Task: estimate the DFT-HSE06 result for monoclinic NaSi (space group C2/c, #15).
Answer: electronic contribution to the dielectric constant 7.74, index of refraction 2.78, birefringence δ 0.087, reflectivity below the band gap 0.222 and α_el 7.82 Å³ per formula unit

Q: What does DFT-HSE06 give for icosahedral boron arsenide (B₆As)?
A: The electronic contribution to the dielectric constant is 7.13, the index of refraction is 2.67, the birefringence δ is 0.030, the reflectivity below the band gap is 0.207 and the α_el is 10.3 Å³ per formula unit.

Task: estimate the r2SCAN and r2SCAN+rVV10 result for rhombohedral Ge₂O₃ (space group R3̄, #148).
Answer: electronic contribution to the dielectric constant 4.06, ionic permittivity 5.98, index of refraction 2.01, birefringence δ 0.094, reflectivity below the band gap 0.113 and α_el 7.96 Å³ per formula unit

Q: What does DFT-r2SCAN give for Be2SeS (space group P-4m2)?
A: The electronic contribution to the dielectric constant is 5.27, the ionic permittivity is 2.06, the index of refraction is 2.29, the birefringence δ is 0.001, the reflectivity below the band gap is 0.154 and the α_el is 8.84 Å³ per formula unit.

Task: estimate the DFT-HSE06 result for CdZn3Se4 (space group P-4m2).
Answer: electronic contribution to the dielectric constant 6.08, index of refraction 2.47, birefringence δ 0.013, reflectivity below the band gap 0.179 and α_el 28.6 Å³ per formula unit

Task: estimate the DFT-HSE06 result for cubic SnZrSrBaO₆ (space group F4̄3m, #216).
Answer: electronic contribution to the dielectric constant 3.94, index of refraction 1.99, birefringence δ 0.000, reflectivity below the band gap 0.109 and α_el 16.7 Å³ per formula unit

Task: estimate the DFT-HSE06 result for corundum-type Nb₂Mg₄O₉.
Answer: electronic contribution to the dielectric constant 3.66, index of refraction 1.91, birefringence δ 0.021, reflectivity below the band gap 0.098 and α_el 18.1 Å³ per formula unit

Q: What does DFT-HSE06 give for trigonal IrBaTeO₆ (space group P312, #149)?
A: The electronic contribution to the dielectric constant is 3.90, the index of refraction is 1.98, the birefringence δ is 0.340, the reflectivity below the band gap is 0.108 and the α_el is 16.4 Å³ per formula unit.

Task: estimate the DFT-r2SCAN result for Ag2SiS3 (space group C2/c).
Answer: electronic contribution to the dielectric constant 6.46, ionic permittivity 6.90, index of refraction 2.54, birefringence δ 0.348, reflectivity below the band gap 0.189 and α_el 19.8 Å³ per formula unit

Task: estimate the DFT-HSE06 result for triclinic SnTi₄O₁₀ (space group P1̄, #2).
Answer: electronic contribution to the dielectric constant 5.42, index of refraction 2.33, birefringence δ 0.208, reflectivity below the band gap 0.159 and α_el 23.0 Å³ per formula unit

Task: estimate the DFT-HSE06 result for tetragonal ZnCdMg₁₄O₁₆ (space group P4/mmm, #123).
Answer: electronic contribution to the dielectric constant 3.17, index of refraction 1.78, birefringence δ 0.013, reflectivity below the band gap 0.079 and α_el 30.9 Å³ per formula unit

Q: What does DFT-HSE06 give for monoclinic NiZnP₄O₁₂ (space group C2/c, #15)?
A: The electronic contribution to the dielectric constant is 2.67, the index of refraction is 1.63, the birefringence δ is 0.018, the reflectivity below the band gap is 0.058 and the α_el is 17.9 Å³ per formula unit.

Task: estimate the r2SCAN and PBEsol+U result for orthorhombic HfCrAgSe₄ (space group Imma, #74).
Answer: electronic contribution to the dielectric constant 13.8, ionic permittivity 14.6, index of refraction 3.72, birefringence δ 0.194, reflectivity below the band gap 0.332 and α_el 31.9 Å³ per formula unit

Q: What does PBEsol+U give for TiVO3 (space group R-3)?
A: The electronic contribution to the dielectric constant is 11.8, the ionic permittivity is 13.1, the index of refraction is 3.43, the birefringence δ is 0.280, the reflectivity below the band gap is 0.301 and the α_el is 9.62 Å³ per formula unit.

Task: estimate the r2SCAN and r2SCAN+rVV10 result for LaInSe2 (space group Amm2) (remark: has imaginary modes).
Answer: electronic contribution to the dielectric constant 15.2, index of refraction 3.90, birefringence δ 1.135, reflectivity below the band gap 0.351, α_el 20.7 Å³ per formula unit and highest polar longitudinal optical phonon frequency 214 cm⁻¹

Task: estimate the DFT-HSE06 result for VO2F (space group Pnma).
Answer: electronic contribution to the dielectric constant 3.79, index of refraction 1.95, birefringence δ 0.337, reflectivity below the band gap 0.103 and α_el 5.41 Å³ per formula unit

Q: What does r2SCAN+U and HSE06 give for tetragonal ZrCrSr₂O₆ (space group I4/m, #87)?
A: The electronic contribution to the dielectric constant is 4.96, the ionic permittivity is 43.5, the index of refraction is 2.23, the birefringence δ is 0.122, the reflectivity below the band gap is 0.145 and the α_el is 17.0 Å³ per formula unit.

Q: What does r2SCAN+U and HSE06 give for cubic MnBa₂TeO₆ (space group Fm3̄m, #225)?
A: The electronic contribution to the dielectric constant is 4.06, the ionic permittivity is 12.7, the index of refraction is 2.01, the birefringence δ is 0.000, the reflectivity below the band gap is 0.113 and the α_el is 16.8 Å³ per formula unit.

Task: estimate the DFT-r2SCAN result for orthorhombic CuHoS₂ (space group Pnma, #62).
Answer: electronic contribution to the dielectric constant 7.16, ionic permittivity 7.42, index of refraction 2.68, birefringence δ 0.176, reflectivity below the band gap 0.208 and α_el 13.1 Å³ per formula unit

Q: What does DFT-HSE06 give for triclinic Mn₃ZnO₁₀ (space group P1, #1)?
A: The electronic contribution to the dielectric constant is 4.22, the index of refraction is 2.06, the birefringence δ is 0.738, the reflectivity below the band gap is 0.119 and the α_el is 22.0 Å³ per formula unit.

Q: What does DFT-HSE06 give for A-type Y₂O₃ (space group P3̄m1, #164)?
A: The electronic contribution to the dielectric constant is 3.90, the index of refraction is 1.98, the birefringence δ is 0.048, the reflectivity below the band gap is 0.108 and the α_el is 7.94 Å³ per formula unit.
In experiments on Y2O3 (Ia-3), the electronic permittivity is 3.72 (square of refractive index) and the refractive index is 1.92 (mean index).

Task: estimate the r2SCAN and r2SCAN+rVV10 result for cubic GaIn₇P₈ (space group F4̄3m, #216).
Answer: electronic contribution to the dielectric constant 9.66, ionic permittivity 2.83, index of refraction 3.11, birefringence δ 0.000, reflectivity below the band gap 0.263 and α_el 70.3 Å³ per formula unit

Q: What does DFT-HSE06 give for cubic SnHfSrBaO₆ (space group F4̄3m, #216)?
A: The electronic contribution to the dielectric constant is 3.89, the index of refraction is 1.97, the birefringence δ is 0.000, the reflectivity below the band gap is 0.107 and the α_el is 16.4 Å³ per formula unit.

Task: estimate the DFT-r2SCAN result for tetragonal Be₃ZnO₄ (space group I4̄2m, #121).
Answer: electronic contribution to the dielectric constant 3.25, ionic permittivity 4.72, index of refraction 1.80, birefringence δ 0.004, reflectivity below the band gap 0.082 and α_el 6.49 Å³ per formula unit

Task: estimate the DFT-r2SCAN result for cubic ZrSr₂GeO₆ (space group Fm3̄m, #225) (remark: has imaginary modes).
Answer: electronic contribution to the dielectric constant 4.09, index of refraction 2.02, birefringence δ 0.000, reflectivity below the band gap 0.114, α_el 15.1 Å³ per formula unit and highest polar longitudinal optical phonon frequency 770 cm⁻¹

Task: estimate the DFT-HSE06 result for triclinic Ru₂MgO₈ (space group P1, #1).
Answer: electronic contribution to the dielectric constant 6.72, index of refraction 2.59, birefringence δ 1.593, reflectivity below the band gap 0.196 and α_el 28.0 Å³ per formula unit

Q: What does DFT-HSE06 give for Ba3Y2Cu2PtO10 (space group C2/m)?
A: The electronic contribution to the dielectric constant is 4.33, the index of refraction is 2.08, the birefringence δ is 0.154, the reflectivity below the band gap is 0.123 and the α_el is 32.5 Å³ per formula unit.

Task: estimate the DFT-r2SCAN result for orthorhombic BiCa₂Na₃O₆ (space group Fddd, #70).
Answer: electronic contribution to the dielectric constant 3.52, ionic permittivity 6.98, index of refraction 1.88, birefringence δ 0.084, reflectivity below the band gap 0.093 and α_el 17.5 Å³ per formula unit

Task: estimate the DFT-HSE06 result for Ba2YCu2InO7 (space group P4/mmm).
Answer: electronic contribution to the dielectric constant 4.65, index of refraction 2.16, birefringence δ 0.150, reflectivity below the band gap 0.134 and α_el 24.1 Å³ per formula unit

Task: estimate the DFT-HSE06 result for BaPdO3 (space group P63cm).
Answer: electronic contribution to the dielectric constant 5.09, index of refraction 2.26, birefringence δ 0.739, reflectivity below the band gap 0.149 and α_el 10.4 Å³ per formula unit

Q: What does DFT-r2SCAN give for triclinic VAlO₄ (space group P1̄, #2)?
A: The electronic contribution to the dielectric constant is 3.61, the ionic permittivity is 5.04, the index of refraction is 1.90, the birefringence δ is 0.027, the reflectivity below the band gap is 0.096 and the α_el is 7.86 Å³ per formula unit.

Task: estimate the r2SCAN+U and HSE06 result for La2Mo2O7 (space group I41/a).
Answer: electronic contribution to the dielectric constant 6.08, ionic permittivity 18.3, index of refraction 2.47, birefringence δ 0.016, reflectivity below the band gap 0.179 and α_el 22.5 Å³ per formula unit